crystal  space group  functional  result
Y3Rh2IrIn3  P-62m, hexagonal  r²SCAN  elastic constant (C11) 153 GPa; elastic constant (C12) 95.7 GPa; elastic constant (C13) 91.1 GPa; elastic constant (C33) 133 GPa; elastic constant (C44) 45.6 GPa
BaAu2SiTe4  I-42m, tetragonal  r2SCAN+rVV10  resistivity times mean free path along worst axis 299 ×10⁻¹⁶ Ω m²
La4IrGe  P21/m, monoclinic  r²SCAN  states at the Fermi level per eV per atom of its element (La 5d) 0.90; states at the Fermi level per eV per atom of its element (La 4f) 0.094; states at the Fermi level per eV per atom of its element (Ir 5d) 0.22; states at the Fermi level per eV per atom of its element (Ge 4s) 0.018; states at the Fermi level per eV per atom of its element (Ge 4p) 0.28
Fe3Ni7  C2/m, monoclinic  r²SCAN  elastic constant (C11) 342 GPa; elastic constant (C12) 168 GPa; elastic constant (C13) 105 GPa; elastic constant (C22) 279 GPa; elastic constant (C23) 167 GPa; elastic constant (C33) 355 GPa